DFT results

According to rev-vdW-DF2, CH$_2$C(O)CHCCHCH adsorbed on the Rh(111) surface has a d(C_ads–Rh_surf), shortest of 1.99 Å, a d(O_ads–Rh_surf), shortest of 2.04 Å, a longest carbon-carbon bond length in the adsorbate of 1.47 Å and a C–O bond length in the adsorbate of 1.31 Å.